Simulation summary

* 6-atom ruthenium cluster supported on bare β-Mo2N(001), non-reacted adsorption configuration: r2SCAN+rVV10 (remark: this method missed its lab check; a larger cell may hold a lower, longer shape; the slab's magnetism may be an artefact; the flat form isn't level) energy of the heaped or upright form less the flat-lying form -0.28 eV
* a 2-atom Au cluster on Ru(0001), unreacted with the surface: DFT (PBEsol) (remark: the same calculation in r2SCAN+rVV10 missed its lab check) energy of the heaped or upright form less the flat-lying form 1.89 eV
* 4-atom Ag cluster on hydroxylated α-Al2O3(0001), with 15.3 bridging OH per nm², non-reacted adsorption configuration: HSE06+D3(BJ)//r2SCAN+rVV10 (remark: the same calculation in r2SCAN+rVV10 missed its lab check; the flat form isn't level) energy of the heaped or upright form less the flat-lying form -0.07 eV
* a 2-atom Cu cluster on TiN(111), with a full layer of NH in the places of the next N, unreacted with the surface: RPBE (remark: the same calculation in r2SCAN+rVV10 missed its lab check; an idealized termination) energy of the heaped or upright form less the flat-lying form -0.59 eV
* Ta4 cluster adsorbed on monolayer MoS2, non-reacted adsorption configuration: HSE06+D3(BJ)//r2SCAN+rVV10 (remark: the same calculation in r2SCAN+rVV10 missed its lab check; rests on an intact structure that is metastable against reacting with the surface) energy of the heaped or upright form less the flat-lying form -1.44 eV
* supported Pt_5 cluster on bare m-HfO2(-111), non-reacted adsorption configuration: DFT (PBEsol) (remark: the same calculation in r2SCAN+rVV10 missed its lab check; the flat form isn't level) energy of the heaped or upright form less the flat-lying form -0.75 eV
* supported Fe_4 cluster on a graphene sheet, non-reacted adsorption configuration: r2SCAN+rVV10 (remark: this method missed its lab check) energy of the heaped or upright form less the flat-lying form -0.76 eV
* a 3-atom Ti cluster on Si(111), with one CH3 on each top Si atom, unreacted with the surface: r2SCAN+rVV10 (remark: this method missed its lab check; rests on an intact structure that is metastable against reacting with the surface) energy of the heaped or upright form less the flat-lying form 0.20 eV